{"formula": "ordered Ca2NCl0.5I0.5", "sg": "R-3m", "xc": "PET-OMat-S+D3(BJ) (machine-learned potential)", "bulk modulus [GPa]": 58}
{"formula": "MgNbFeAl", "sg": "F-43m", "xc": "N12", "bulk modulus [GPa]": 141}
{"formula": "Cs2AuAs", "sg": "Cmcm", "xc": "PET-OMat-S (machine-learned potential)", "bulk modulus [GPa]": 13}
{"formula": "NiHf2Si2", "sg": "C2/m", "xc": "PET-OMat-S (machine-learned potential)", "bulk modulus [GPa]": 166}
{"formula": "PtCo6Ge4", "sg": "P3m1", "xc": "PET-OMat-S (machine-learned potential)", "bulk modulus [GPa]": 155}
{"formula": "Ag3Mn", "sg": "I4/mmm", "xc": "r2SCAN", "remark": "not the ground state", "bulk modulus [GPa]": 100}
{"formula": "LaInGa", "sg": "P63/mmc", "xc": "PET-OMAD-S (machine-learned potential)", "bulk modulus [GPa]": 54}
{"formula": "Ni4ErMg", "sg": "F-43m", "xc": "PET-OMat-S (machine-learned potential)", "bulk modulus [GPa]": 129}
{"formula": "WTa6", "sg": "I4/mmm", "xc": "EAM (force field)", "bulk modulus [GPa]": 204}
{"formula": "PdBa2S", "sg": "R-3m", "case": "in the Ba2PdSe lattice", "xc": "r2SCAN", "bulk modulus [GPa]": 29}
{"formula": "Sc3As2Te", "sg": "P-3m1", "xc": "PET-MAD-S 1.6 (machine-learned potential)", "bulk modulus [GPa]": 76}
{"formula": "ordered Zn0.4Hg0.6Te", "sg": "I-4m2", "xc": "PBEsol", "bulk modulus [GPa]": 45}
{"formula": "Ni2Rh4Ti2B", "sg": "I4/mmm", "xc": "PBEsol", "bulk modulus [GPa]": 242}
{"formula": "Ta7Ge", "sg": "Pm-3", "xc": "r2SCAN", "bulk modulus [GPa]": 199}
{"formula": "Ba6Mo2N6O", "sg": "R-3", "xc": "PET-OMat-S (machine-learned potential)", "bulk modulus [GPa]": 54}
{"formula": "Au2Ag7", "sg": "I4/mmm", "xc": "PET-OMat-S (machine-learned potential)", "bulk modulus [GPa]": 96}
{"formula": "GdSbO4", "sg": "I41/a", "xc": "r2SCAN", "remark": "doubtful: the cell is unstable against strain in DFT", "bulk modulus [GPa]": 139}
{"formula": "SnIn3Ni12", "sg": "P4/mmm", "xc": "SevenNet-l3i5 (machine-learned potential)", "bulk modulus [GPa]": 157}
{"formula": "PtGeTe", "sg": "Pca21", "xc": "PBEsol", "bulk modulus [GPa]": 125}
{"formula": "TiSc4AsTe2", "sg": "P2/m", "xc": "HSE06", "remark": "not the ground state", "bulk modulus [GPa]": 59}
{"formula": "NbWZrC3", "sg": "P3m1", "xc": "MACE-MPA-0 (machine-learned potential)", "bulk modulus [GPa]": 334}
{"formula": "AlInMgTe4", "sg": "I-4", "xc": "PBEsol", "bulk modulus [GPa]": 27}
{"formula": "IrCoFe6Ti8", "sg": "I4/mmm", "xc": "r2SCAN", "remark": "doubtful", "bulk modulus [GPa]": 134}
{"formula": "HfTiSi2C4", "sg": "P3m1", "xc": "PET-OMat-S (machine-learned potential)", "bulk modulus [GPa]": 169}